Calculated properties

## wurtzite aluminum nitride, Ga–vacancy defect pair (Ga(Al)–V(N)), charge 0, spin 1/2, about C1 symmetry, nucleus: Al with 3 N at 1.89 to 1.91 Å, 2.96 Å from the atom with the most spin
r2SCAN on HSE06 geometries results
quadrupole coupling eQVzz/h of ²⁷Al: 9.61 MHz
net spin on the atom (in its Voronoi cell): 0.079 electrons

## α-alumina, Zr–H defect pair (Zr(Al)–Hᵢ), charge -1, spin 1/2, about C1 symmetry, nucleus: Al with 6 O at 1.82 to 1.98 Å, 3.63 Å from the atom with the most spin
r2SCAN on HSE06 geometries results
quadrupole coupling eQVzz/h of ²⁷Al: -3.47 MHz
net spin on the atom (in its Voronoi cell): 0.003 electrons